{"compound": "amorphous La2Si2O7", "system": "reaction La-O + H2S → La-SH + H-O of one molecule with one La-O bond, at one 2.43 Å bond picked as typical, with the attacked La bonded to 6 O, and the leaving O to 1 Si and 2 La at angles of 116° and 136° to the bond, with the molecule beside it, before it reacts", "method": "r²SCAN+rVV10", "remark": "a learned potential made the glass; other bonds change too", "La–O distance for the scissile bond (attacked to departing atom) [Å]": 2.53, "separation between the La under attack and the incoming molecule's S [Å]": 3.15, "distance d(S–H) between the molecule's S and the H being transferred [Å]": 1.34, "distance between the leaving O and the transferred H [Å]": 3.02}